First-principles data

pristine am-InGaZnO₄ surface, surface In atom (bonded to 4 O, and to O of the adsorbate; 1.1 Å below the adsorbate-free surface's top heavy atom) beside reacted acetic acid (split into C2H3O2 (on In and Zn) and H (on O)), coverage = 0.86/nm2 by PBEsol ΔSCF on r²SCAN+rVV10 geometries (remark: its lab check passed, but had no case like this; one small patch, and a learned potential made the glass; other products may be lower) → core-level In 3d5/2 binding-energy shift (relative to the substrate's own line) 0.47 eV
bare bixbyite In2O3(111), surface In atom (bonded to 5 O, and to Cl of the adsorbate; 1.2 Å below the adsorbate-free surface's top heavy atom) beside the adsorbed product of the step MoO2Cl2 → MoO2Cl* + Cl*, coverage 0.56 per nm² by PBEsol ΔSCF on r²SCAN+rVV10 geometries (remark: its lab check passed, but had no case like this; the product may have lower forms) → core-level In 3d5/2 binding-energy shift (relative to the substrate's own line) 0.34 eV
pristine InP (110) facet, surface In atom (bonded to 3 P, and to Cl of the adsorbate; 0.3 Å below the adsorbate-free surface's top heavy atom) beside reacted HCl (split into Cl (on In) and H (on P)), coverage = 0.68/nm2 by PBEsol ΔSCF on r²SCAN+rVV10 geometries (remark: its lab check passed, but had no case like this; other products may be lower) → core-level In 3d5/2 binding-energy shift (relative to the substrate's own line) -0.30 eV
α-cristobalite SiO₂(101) surface with 4.9 single silanol groups per nm², In atom (bonded to 3 C, and to O of the surface) of intact adsorbed InMe3, coverage = 0.61/nm2 by HSE06 ΔSCF on r²SCAN+rVV10 geometries (remark: not checked against measurements) → core-level In 3d5/2 binding-energy shift (relative to In bonded to 3 C in gaseous InMe3) -1.01 eV
Si(100)-(2×1), with one NH2 and one H on each dimer, and every NH2 on the same side of the row, In atom (bonded to 3 C, and to N of the surface) of intact adsorbed InMe3, coverage 0.85 per nm² by r²SCAN ΔSCF on r²SCAN+rVV10 geometries (remark: not checked against measurements) → core-level In 3d5/2 binding-energy shift (relative to In bonded to 3 C in gaseous InMe3) -2.67 eV, initial-state part of the In 3d5/2 shift (relative to In bonded to 3 C in gaseous InMe3) -1.23 eV, final-state (screening) part of the In 3d5/2 shift (relative to In bonded to 3 C in gaseous InMe3) -1.44 eV
pristine β-Si₃N₄(0001), In atom (bonded to 2 C, and to N of the surface) of intact adsorbed InMe3, coverage = 0.67/nm2 by HSE06 ΔSCF on r²SCAN+rVV10 geometries (remark: not checked against measurements; the surface is metastable, as it has a lower form; partly dissociated, with a bond stretched by over 18%; at best metastable, as a reacted form is lower) → core-level In 3d5/2 binding-energy shift (relative to In bonded to 3 C in gaseous InMe3) 0.43 eV
amorphous Al₂O₃ with 7.2 F atoms/nm², In atom (bonded to 3 C, and to F of the surface) of intact adsorbed InMe3, coverage = 0.90/nm2 by r²SCAN ΔSCF on r²SCAN+rVV10 geometries (remark: not checked against measurements; one small patch, and a learned potential made the glass; the surface is metastable, as it has a lower form; at best metastable, as a reacted form is lower; a bond of the surface opens) → core-level In 3d5/2 binding-energy shift (relative to In bonded to 3 C in gaseous InMe3) 1.60 eV, initial-state part of the In 3d5/2 shift (relative to In bonded to 3 C in gaseous InMe3) 2.30 eV, final-state (screening) part of the In 3d5/2 shift (relative to In bonded to 3 C in gaseous InMe3) -0.70 eV